Computed values

At the RPBE + harmonic transition-state theory on rescaled r2SCAN geometries and vibrations level, diffusion of interstitial Cl in Ru (P6₃/mmc) (along the axis of easiest diffusion, little anisotropy) (remark: not checked against measurements; the small cell strains the interstitial, raising its energy; the small cell strains the saddle, raising its energy; most of the impurity would be trapped at vacancies, so a measured diffusivity would be lower) shows a log10 of the diffusivity in m²/s (100 °C) of -17.5, a log10 of the diffusivity in m²/s (400 °C) of -12.6, a log10 of the diffusivity in m²/s (800 °C) of -10.3, an activation energy of diffusion (Arrhenius slope at 400 °C) of 0.81 eV and a log10 of the diffusion prefactor D0 in m²/s (400 °C) of -6.5.

At the r2SCAN+rVV10 + harmonic transition-state theory on rescaled r2SCAN geometries and vibrations level, diffusion of interstitial O in NbAl₃ (I4/mmm) (slowest axis ∥ [001]) (remark: not checked against measurements) shows a log10 of the diffusivity in m²/s (100 °C) of -24.8, a log10 of the diffusivity in m²/s (400 °C) of -16.4, a log10 of the diffusivity in m²/s (800 °C) of -12.5, an activation energy of diffusion (Arrhenius slope at 400 °C) of 1.39 eV and a log10 of the diffusion prefactor D0 in m²/s (400 °C) of -6.0.

At the RPBE + harmonic transition-state theory on rescaled r2SCAN geometries and vibrations level, P migration by the interstitial mechanism in TiAl (P4/mmm) (in the fastest direction, along [001]) (remark: not checked against measurements; run without spin, though r2SCAN would give the crystal moments; most of the impurity would be trapped at vacancies, so a measured diffusivity would be lower) shows a log10 of the diffusivity in m²/s (100 °C) of -26.7, a log10 of the diffusivity in m²/s (400 °C) of -17.2, a log10 of the diffusivity in m²/s (800 °C) of -12.7, an activation energy of diffusion (Arrhenius slope at 400 °C) of 1.59 eV and a log10 of the diffusion prefactor D0 in m²/s (400 °C) of -5.3.

At the r2SCAN + harmonic transition-state theory level, diffusion of interstitial B in CuAl₂ (I4/mcm) (∥ [001], fastest axis) (remark: not checked against measurements) shows a log10 of the diffusivity in m²/s (100 °C) of -10.9, a log10 of the diffusivity in m²/s (400 °C) of -9.1, a log10 of the diffusivity in m²/s (800 °C) of -8.2, an activation energy of diffusion (Arrhenius slope at 400 °C) of 0.30 eV and a log10 of the diffusion prefactor D0 in m²/s (400 °C) of -6.8.